First-principles data

| Crystal | Space group | Case | Method | Remark | Formation enthalpy [eV] |
|---|---|---|---|---|---|
| zirconium arsenide (Zr7As4) | P-1, no. 2 | point defect V_As⁰ (site 3 of 4), Zr-rich environment, 44 atoms per supercell | hybrid DFT (HSE06) | doubtful: it includes the strain energy of another functional's geometry | 1.63 |
| Fe-Zn-Al compound FeZn2Al6 | P-62m, no. 189 | point defect V_Zn⁰, supercell size: 27 atoms, reference: pure elements | BEEF-vdW | - | 1.05 |
| cobalt gallium germanide (Co3Ga2Ge) | Cmmm, no. 65 | point defect V_Co⁰ (next to 6 Co, 4 Ga and 4 Ge), supercell size: 24 atoms, reference: pure elements | DFT (r2SCAN) | doubtful | 0.38 |
| Ti-Zn-Ga compound Ti2ZnGa | P4/mmm, no. 123 | point defect Ga_Zn⁰, supercell size: 32 atoms, reference: pure elements | DFT (r2SCAN) | - | -0.58 |
| Sn3PtS5Te3 | Cm | neutral Sn vacancy (site 3 of 3), 24-atom cell, from the pure elements | HSE06+D3(BJ) | doubtful: it includes the strain energy of another functional's geometry | 2.20 |
| zirconium palladium telluride (ZrPdTe4) | P-3m1, no. 164 | point defect Te_i⁰, supercell size: 24 atoms, reference: pure elements | DFT (LDA) | doubtful: it includes the strain energy of another functional's geometry | 1.74 |
| Au-Cu-Sn-Bi compound Au2Cu2Sn3Bi | P3m1, no. 156 | point defect C_i⁰, supercell size: 32 atoms, reference: pure elements | DFT (r2SCAN) | doubtful | 3.77 |
| Ti3Co2Al3 | P-62m | neutral Ti-on-Co antisite, 24-atom cell, from the pure elements | DFT (LDA) | doubtful: it includes the strain energy of another functional's geometry | 1.88 |
| Pb5SSe3Te | I4mm, no. 107 | point defect V_Pb⁰ (next to 1 S and 5 Se), supercell size: 30 atoms, reference: pure elements | DFT-PBEsol | - | 2.27 |
| magnesium cadmium zinc sulfide (Mg3Cd3Zn2S8) | P-4, no. 81 | point defect Zn_i⁰, supercell size: 32 atoms, reference: pure elements | DFT-PBEsol | - | 2.49 |
| hafnium iron germanide (Hf6FeGe2) | P31m, no. 157 | point defect V_Hf⁰ (14-fold site), supercell size: 27 atoms, reference: pure elements | r2SCAN+rVV10 | - | 2.81 |
| RbMgH2F | P4/mmm, no. 123 | point defect Mg_i⁰, supercell size: 40 atoms, reference: pure elements | AM05 | doubtful: it includes the strain energy of another functional's geometry | 5.24 |
| In5AlN4As2 | P3m1 | neutral N vacancy (site 1 of 4), 36-atom cell, from the pure elements | BEEF-vdW | doubtful: it includes the strain energy of another functional's geometry | 0.16 |
| barium titanium oxide (Ba2Ti2O5) | P4/mmm, no. 123 | point defect He_i⁰, supercell size: 36 atoms, reference: pure elements | DFT (r2SCAN) | - | 1.09 |
| BiSF | Pnma, no. 62 | point defect H_i⁰, supercell size: 24 atoms, reference: pure elements | r2SCAN+D3(BJ) | - | 1.56 |
| HgZn4Se2Te3 | Cm, no. 8 | point defect V_Se⁰ (next to 1 Hg and 3 Zn), supercell size: 30 atoms, reference: pure elements | PET-OMat-S+D3(BJ) (machine-learned potential) | - | 1.44 |
| NbW4S8Se2 | Cm, no. 8 | point defect V_S⁰ (site 1 of 8), supercell size: 30 atoms, reference: pure elements | rVV10 | - | 3.24 |
| tantalum niobium carbide (Ta5Nb3C4) | Cm, no. 8 | point defect V_Ta⁰ (site 2 of 5), supercell size: 36 atoms, reference: pure elements | hybrid DFT (HSE06) | doubtful: it includes the strain energy of another functional's geometry | 5.85 |
| Pd8AgZn2 | C2/m | neutral Ag-on-Pd antisite (site 1 of 4), 33-atom cell, from the pure elements | hybrid DFT (HSE06) | doubtful: it includes the strain energy of another functional's geometry | 0.18 |
| Mg-Sc-Ag compound Mg2Sc3Ag3 | P-1, no. 2 | point defect Mg_Ag⁰ (8-fold site), supercell size: 32 atoms, reference: pure elements | DFT-PBEsol | doubtful: it relaxed to a cell whose proportions differ from the given one's by over 8% | 0.58 |
| Zn7SSe6 | Imm2, no. 44 | point defect V_Zn⁰ (site 2 of 4), supercell size: 28 atoms, reference: pure elements | r2SCAN+D4 | - | 3.87 |
| Ta-Ru-Co compound Ta2Ru5Co | P4/mmm, no. 123 | point defect V_Co⁰, supercell size: 32 atoms, reference: pure elements | r2SCAN+rVV10 | doubtful: it includes the strain energy of another functional's geometry | 2.36 |
| V-Ir-Rh compound VIrRh2 | P4/mmm, no. 123 | point defect C_i⁰, supercell size: 32 atoms, reference: pure elements | SevenNet-l3i5 (machine-learned potential) | - | 1.71 |
| BaYCuNiO5 | P4mm | neutral Cu vacancy, 36-atom cell, from the pure elements | DFT (r2SCAN) | - | 0.99 |
| ScGaAlN3 | Cmc21 | neutral H interstitial, 24-atom cell, from the pure elements | hybrid DFT (HSE06) | doubtful: it includes the strain energy of another functional's geometry | 2.12 |
| TaNbMoAl9 | Cm | neutral Al vacancy (next to 8 Al, 3 Mo and 1 Ta), 36-atom cell, from the pure elements | r2SCAN+rVV10 | doubtful: it includes the strain energy of another functional's geometry | 1.56 |
| RhCo6Ni2Al3 | Fmmm | neutral N interstitial, 36-atom cell, from the pure elements | PET-OMat-S (machine-learned potential) | doubtful: it relaxed to a cell whose proportions differ from the given one's by over 8% | -0.11 |
| NaBa4CuC2O10 | I-42m, no. 121 | point defect O_i⁰, supercell size: 36 atoms, reference: pure elements | r2SCAN+D4 | - | 1.02 |
| KMgCuS2 | P2/c | neutral Cu vacancy, 40-atom cell, from the pure elements | TM | doubtful: it includes the strain energy of another functional's geometry | 1.18 |
| Hf-Fe-Sn compound Hf2Fe3Sn | P6_3/mmc, no. 194 | point defect V_Hf⁰, supercell size: 36 atoms, reference: pure elements | PET-OMat-S (machine-learned potential) | - | 2.70 |
| zirconium tantalum niobium nitride (Zr2TaNbN4) | P3m1, no. 156 | point defect B_i⁰, supercell size: 32 atoms, reference: pure elements | vdW-DF | doubtful: it includes the strain energy of another functional's geometry | 4.64 |
| CaSc2SiN4 | Cmcm, no. 63 | point defect V_N⁰ (next to 4 Sc), supercell size: 48 atoms, reference: pure elements | MACE-MPA-0 (machine-learned potential) | - | 3.84 |